Q: What does r2SCAN give for YIr₂Al₄ [Pnma]?
A: The interband ε2 (3 eV) is 11 and the interband ε2 (5 eV) is 6.7.

Task: estimate the r2SCAN+rVV10 result for C₁₄H₈N₂ [P2₁/c].
Answer: electron mass (at 4° from a) 2.1 m_e, electron mass (at 4° from the normal to the ab plane) 3.2 m_e and electron mass (along b) 10 m_e

Q: What does r2SCAN+rVV10 give for C₆H₁₁N₃O₃ [P2₁]?
A: The electron effective mass is 3.10 electron masses.

Task: estimate the r2SCAN+rVV10 result for RbGaBr3 [P21/c].
Answer: electron effective mass 2.70 electron masses

Task: estimate the r2SCAN+rVV10 result for In₂SnSe [I4̄2d].
Answer: field gradient Vzz (Se) 3.27 ×10²¹ V/m² and field gradient's asymmetry (Se) 0.00

Q: What does r2SCAN give for LaRu₂SbN [Cmcm]?
A: The states at the Fermi level per eV per atom of its element (La 5d) is 0.24, the states at the Fermi level per eV per atom of its element (La 4f) is 0.080, the states at the Fermi level per eV per atom of its element (Ru 4d) is 0.50, the states at the Fermi level per eV per atom of its element (Sb 5s) is 0.018, the states at the Fermi level per eV per atom of its element (Sb 5p) is 0.12 and the states at the Fermi level per eV per atom of its element (N 2p) is 0.14.

Task: estimate the r2SCAN result for Ni₃Rh₂Pt₄ [C2/m].
Answer: field gradient Vzz (Rh) 0.98 ×10²¹ V/m² and field gradient's asymmetry (Rh) 0.37

Q: What does r2SCAN give for Mg₅Ir [C2/m]?
A: The states at the Fermi level per eV per atom of its element (Ir 5d) is 0.30.